DFT results

Q: What does r2SCAN give for C$_{13}$H$_{11}$Br$_{2}$N$_{2}$Sb (Cm) ((001) biaxial strain, ε$_{∥}$ = +2%, ε$_{⊥}$ = 0) (remark: doubtful)?
A: The electron band mass is 3.89 m₀.

Task: estimate the HSE06 result for ordered In$_{0.25}$Al$_{0.75}$Sb (Fmmm).
Answer: DOS within ~0.2 eV of E$_{F}$ 0.420 states/eV per atom